Simulation summary

1. orthorhombic hafnium(IV) oxide [Pca2₁, #29], Ta_Hf-Hᵢ associate, charge -1, spin 1/2, about C1 symmetry, nucleus: Ta with 1 H at 1.82 Å and 7 O at 2.02 to 2.73 Å, part of the defect and with the most spin: r2SCAN on HSE06 geometries (remark: the electron may be partly the host's own) net spin on the atom (in its Voronoi cell) 0.645 electrons